Calculations on SiF3N(CH3)2 on Ni-terminated δ-Ni2Si(100), axes b < a < c with detailed balance with unit sticking on r2SCAN+rVV10//rev-vdW-DF2 (remark: the same calculation in rev-vdW-DF2 missed its lab check on binding energies) yield a log10 of the desorption rate constant in s⁻¹ (200 °C) of 4.4, a log10 of the desorption rate constant in s⁻¹ (300 °C) of 6.8 and a log10 of the desorption rate constant in s⁻¹ (400 °C) of 8.4.

With detailed balance with unit sticking on rev-vdW-DF2, we obtain for surface-bound AlH2(CH3) on aluminum-terminated RuAl(100) (remark: this method missed its lab check on binding energies) a log10 of the desorption rate constant in s⁻¹ (200 °C) of -6.9, a log10 of the desorption rate constant in s⁻¹ (300 °C) of -2.6 and a log10 of the desorption rate constant in s⁻¹ (400 °C) of 0.4.

Calculations on cyclo[CH2CH2CH2CH2CH2CH2] adsorbed on Co(0001) with detailed balance with unit sticking on optB88-vdW//rev-vdW-DF2 (remark: the same calculation in rev-vdW-DF2 missed its lab check on binding energies) yield a log10 of the desorption rate constant in s⁻¹ (200 °C) of 8.0, a log10 of the desorption rate constant in s⁻¹ (300 °C) of 9.2 and a log10 of the desorption rate constant in s⁻¹ (400 °C) of 10.0.

Calculations on O2/MoSi2(10-11) (hexagonal phase, Si termination) with detailed balance with unit sticking on rev-vdW-DF2 (remark: this method missed its lab check on binding energies) yield a log10 of the desorption rate constant in s⁻¹ (200 °C) of -13.4, a log10 of the desorption rate constant in s⁻¹ (300 °C) of -8.2 and a log10 of the desorption rate constant in s⁻¹ (400 °C) of -4.6.

With detailed balance with unit sticking on r2SCAN+rVV10//rev-vdW-DF2, we obtain for tmeda adsorbed on Si-terminated CoSi2(111) (tmeda: tetramethylethylenediamine) (remark: the same calculation in rev-vdW-DF2 missed its lab check on binding energies) a log10 of the desorption rate constant in s⁻¹ (200 °C) of 0.4, a log10 of the desorption rate constant in s⁻¹ (300 °C) of 3.6 and a log10 of the desorption rate constant in s⁻¹ (400 °C) of 5.9.

With detailed balance with unit sticking on RPBE//rev-vdW-DF2, we obtain for dmbd adsorbed on Ru(10-11) (dmbd: 2,3-dimethylbutadiene) (remark: the same calculation in rev-vdW-DF2 missed its lab check on binding energies) a log10 of the desorption rate constant in s⁻¹ (200 °C) of 7.4, a log10 of the desorption rate constant in s⁻¹ (300 °C) of 9.3 and a log10 of the desorption rate constant in s⁻¹ (400 °C) of 10.7.

With detailed balance with unit sticking on RPBE//rev-vdW-DF2, we obtain for AlH2(N(CH3)2) adsorbed on Al/Rh-terminated RhAl(110) (remark: the same calculation in rev-vdW-DF2 missed its lab check on binding energies) a log10 of the desorption rate constant in s⁻¹ (200 °C) of -10.2, a log10 of the desorption rate constant in s⁻¹ (300 °C) of -5.7 and a log10 of the desorption rate constant in s⁻¹ (400 °C) of -2.5.

Calculations on SiI4 adsorbed on Si-terminated tetragonal WSi2(112) with detailed balance with unit sticking on optB88-vdW//rev-vdW-DF2 (remark: the same calculation in rev-vdW-DF2 missed its lab check on binding energies; a pose with a barely broken bond is lower; some starts fell apart, so it may be short-lived) yield a log10 of the desorption rate constant in s⁻¹ (200 °C) of 7.7, a log10 of the desorption rate constant in s⁻¹ (300 °C) of 9.2 and a log10 of the desorption rate constant in s⁻¹ (400 °C) of 10.3.

With detailed balance with unit sticking on r2SCAN+rVV10//rev-vdW-DF2, we obtain for surface-bound SiClF3 on silicon-terminated NbSi2(10-12) (remark: the same calculation in rev-vdW-DF2 missed its lab check on binding energies) a log10 of the desorption rate constant in s⁻¹ (200 °C) of 13.0, a log10 of the desorption rate constant in s⁻¹ (300 °C) of 13.3 and a log10 of the desorption rate constant in s⁻¹ (400 °C) of 13.5.

Calculations on surface-bound TiBr3 on aluminum-terminated Al3Ti(110) with detailed balance with unit sticking on r2SCAN+rVV10//rev-vdW-DF2 (remark: the same calculation in rev-vdW-DF2 missed its lab check on binding energies; may include the slab's own magnetism; the program warned about an electronic state) yield a log10 of the desorption rate constant in s⁻¹ (200 °C) of -11.1, a log10 of the desorption rate constant in s⁻¹ (300 °C) of -6.1 and a log10 of the desorption rate constant in s⁻¹ (400 °C) of -2.6.

Calculations on atomic Cl adsorbed on Si-terminated ZrSi2(021) (axes c < a < b) with detailed balance with unit sticking on RPBE//rev-vdW-DF2 (remark: the same calculation in rev-vdW-DF2 missed its lab check on binding energies) yield a log10 of the desorption rate constant in s⁻¹ (200 °C) of -21.7, a log10 of the desorption rate constant in s⁻¹ (300 °C) of -15.4 and a log10 of the desorption rate constant in s⁻¹ (400 °C) of -11.0.

Calculations on Cu(hfac)2 adsorbed on Al-terminated θ-CuAl2(001) (hfac: hexafluoroacetylacetonate) with detailed balance with unit sticking on rev-vdW-DF2 (remark: this method missed its lab check on binding energies) yield a log10 of the desorption rate constant in s⁻¹ (200 °C) of -45.8, a log10 of the desorption rate constant in s⁻¹ (300 °C) of -34.4 and a log10 of the desorption rate constant in s⁻¹ (400 °C) of -26.3.

With detailed balance with unit sticking on rev-vdW-DF2, we obtain for Al(CH3CH(CH2)CH3)2(CH2CHCH2) adsorbed on Al/Ni-terminated NiAl(110) (remark: this method missed its lab check on binding energies; some starts fell apart, so it may be short-lived) a log10 of the desorption rate constant in s⁻¹ (200 °C) of 2.4, a log10 of the desorption rate constant in s⁻¹ (300 °C) of 5.3 and a log10 of the desorption rate constant in s⁻¹ (400 °C) of 7.3.

With detailed balance with unit sticking on r2SCAN+rVV10//rev-vdW-DF2, we obtain for SiH3N(C(CH3)(NCH3))(CH3) adsorbed on Ni/Si-terminated NiSi(010) (axes b < a < c) (remark: the same calculation in rev-vdW-DF2 missed its lab check on binding energies) a log10 of the desorption rate constant in s⁻¹ (200 °C) of -5.7, a log10 of the desorption rate constant in s⁻¹ (300 °C) of -1.2 and a log10 of the desorption rate constant in s⁻¹ (400 °C) of 2.0.

Calculations on surface-bound MoF3 on silicon-terminated Mo5Si3(110) with detailed balance with unit sticking on RPBE//rev-vdW-DF2 (remark: the same calculation in rev-vdW-DF2 missed its lab check on binding energies) yield a log10 of the desorption rate constant in s⁻¹ (200 °C) of -3.1, a log10 of the desorption rate constant in s⁻¹ (300 °C) of 0.6 and a log10 of the desorption rate constant in s⁻¹ (400 °C) of 3.2.

Calculations on adsorbed CO on the Al-terminated γ-TiAl(110) surface with detailed balance with unit sticking on rev-vdW-DF2 (remark: this method missed its lab check on binding energies) yield a log10 of the desorption rate constant in s⁻¹ (200 °C) of -0.1, a log10 of the desorption rate constant in s⁻¹ (300 °C) of 2.8 and a log10 of the desorption rate constant in s⁻¹ (400 °C) of 4.8.

Calculations on SiBrCl3 adsorbed on Si/Ti-terminated C54-TiSi2(131) (axes a < b < c) with detailed balance with unit sticking on rev-vdW-DF2 (remark: this method missed its lab check on binding energies) yield a log10 of the desorption rate constant in s⁻¹ (200 °C) of 7.0, a log10 of the desorption rate constant in s⁻¹ (300 °C) of 8.5 and a log10 of the desorption rate constant in s⁻¹ (400 °C) of 9.6.

With detailed balance with unit sticking on r2SCAN+rVV10//rev-vdW-DF2, we obtain for Al(CH3)Cl2_ads on tungsten (110) (remark: the same calculation in rev-vdW-DF2 missed its lab check on binding energies; some starts fell apart, so it may be short-lived) a log10 of the desorption rate constant in s⁻¹ (200 °C) of -10.6, a log10 of the desorption rate constant in s⁻¹ (300 °C) of -5.8 and a log10 of the desorption rate constant in s⁻¹ (400 °C) of -2.5.

With detailed balance with unit sticking on rev-vdW-DF2, we obtain for CH2CHCHCO_ads on rhodium (111) (remark: this method missed its lab check on binding energies) a log10 of the desorption rate constant in s⁻¹ (200 °C) of -12.0, a log10 of the desorption rate constant in s⁻¹ (300 °C) of -6.5 and a log10 of the desorption rate constant in s⁻¹ (400 °C) of -2.7.

With detailed balance with unit sticking on optB88-vdW//rev-vdW-DF2, we obtain for HCN_ads on nickel (111) (remark: the same calculation in rev-vdW-DF2 missed its lab check on binding energies) a log10 of the desorption rate constant in s⁻¹ (200 °C) of 0.7, a log10 of the desorption rate constant in s⁻¹ (300 °C) of 3.5 and a log10 of the desorption rate constant in s⁻¹ (400 °C) of 5.4.

Calculations on HCl adsorbed on Ir(111) with detailed balance with unit sticking on optB88-vdW//rev-vdW-DF2 (remark: the same calculation in rev-vdW-DF2 missed its lab check on binding energies) yield a log10 of the desorption rate constant in s⁻¹ (200 °C) of 11.3, a log10 of the desorption rate constant in s⁻¹ (300 °C) of 11.6 and a log10 of the desorption rate constant in s⁻¹ (400 °C) of 11.9.

Calculations on cyclo-CH(SiI3)CHCHCHCH_ads at the Co/Si-terminated CoSi(100) surface with detailed balance with unit sticking on r2SCAN+rVV10//rev-vdW-DF2 (remark: the same calculation in rev-vdW-DF2 missed its lab check on binding energies; the slab's lower magnetic state isn't used) yield a log10 of the desorption rate constant in s⁻¹ (200 °C) of -7.0, a log10 of the desorption rate constant in s⁻¹ (300 °C) of -2.4 and a log10 of the desorption rate constant in s⁻¹ (400 °C) of 0.8.

Calculations on PtF5_ads on platinum (111) with detailed balance with unit sticking on r2SCAN+rVV10//rev-vdW-DF2 (remark: the same calculation in rev-vdW-DF2 missed its lab check on binding energies) yield a log10 of the desorption rate constant in s⁻¹ (200 °C) of -26.5, a log10 of the desorption rate constant in s⁻¹ (300 °C) of -18.8 and a log10 of the desorption rate constant in s⁻¹ (400 °C) of -13.4.

Calculations on Al(C2H5)F2 adsorbed on CoAl(110) exposing both Al and Co atoms with detailed balance with unit sticking on RPBE//rev-vdW-DF2 (remark: the same calculation in rev-vdW-DF2 missed its lab check on binding energies) yield a log10 of the desorption rate constant in s⁻¹ (200 °C) of 8.8, a log10 of the desorption rate constant in s⁻¹ (300 °C) of 10.4 and a log10 of the desorption rate constant in s⁻¹ (400 °C) of 11.4.